At the DFT-PBE level, the (0 0 1) face of epsilon-dititanium nitride (7.5 Å thick film) shows a mean density of states in a window of roughly ±0.2 eV centred on E_F of 0.905 states/eV per atom.